First-principles data

An O vacancy holding one H (charge -1; with two electrons trapped on metals) in amorphous In-Ga-O with In:Ga = 1:5 was studied in DFT (r2SCAN) (remark: not checked against measurements; a learned potential made the glass; with the core hole its sign may differ; some sites may ionize in a larger cell; some sites aren't minima in HSE06; some sites include a lasting rearrangement of the glass; most sites are probably less stable than at charge +1), where its 1σ scatter of initial-state O 1s core-level binding-energy shifts over 29 sites, each averaged over the O within 4 Å of the defect, with respect to the same atoms in the defect-free structure equals 0.08 eV.
An O vacancy (charge +2) in amorphous In-Zn oxide (In:Zn = 1:1) was studied in DFT (r2SCAN) (remark: not checked against measurements; a learned potential made the glass; with the core hole its sign may differ; some sites aren't minima in HSE06; some sites include a lasting rearrangement of the glass), where its 1σ scatter of initial-state O 1s core-level binding-energy shifts over 32 sites, each averaged over the O within 4 Å of the defect, with respect to the same atoms in the defect-free structure equals 0.14 eV.
Within DFT (r2SCAN), interstitial H (charge +1) in amorphous mixed oxide of indium, gallium and zinc in the atomic proportions 3:1:2 (remark: not checked against measurements; a learned potential made the glass; with the core hole its sign may differ; some sites aren't minima in HSE06; some sites include a lasting rearrangement of the glass) is found to have a scatter (1σ) of the initial-state O 1s binding-energy shift among 29 sites, each averaged over the non-hydroxyl O within 4 Å of the defect, relative to the same atoms without it of 0.09 eV.